Calculated properties

Crystal	Space group	System	Functional	Result
ScAuGe(1 0 0)	P4/nmm	11.9 Å thick	PW91	density of states N(E) averaged over approximately EF ± 0.2 eV 0.538 states/eV per atom
TaW2(0 0 1)	Fmmm	20.3 Å thick	GGA-PBE	density of states N(E) averaged over approximately EF ± 0.2 eV 0.534 states/eV per atom
CoCuAl2(0 1 0)	Pmc21	5.1 Å thick	vdW-DF-C09	density of states N(E) averaged over approximately EF ± 0.2 eV 0.753 states/eV per atom
Pt3Au	C2/c	-	GGA-PBEsol	density of states N(E) averaged over approximately EF ± 0.2 eV 1.245 states/eV per atom
LaIrGe3	I4mm	(100) surface, 8.9 Å film	r2SCAN meta-GGA	density of states N(E) averaged over approximately EF ± 0.2 eV 0.418 states/eV per atom
TiTaSi2	P-6m2	-	GGA-PBE	density of states N(E) averaged over approximately EF ± 0.2 eV 0.411 states/eV per atom; mean magnitude of the group velocity on the Fermi surface 6.697 10⁵ m/s
B2 CoFe(1 1 0)	Pm-3m	7.9 Å thick	GGA-PBE	density of states N(E) averaged over approximately EF ± 0.2 eV 0.668 states/eV per atom; spin polarization around the Fermi energy -58.50 %; largest atomic spin magnetic moment 2.841 μB
GeSi3C3Sn(11-20)	R3m	5.0 Å thick	GGA-PBEsol	density of states N(E) averaged over approximately EF ± 0.2 eV 0.283 states/eV per atom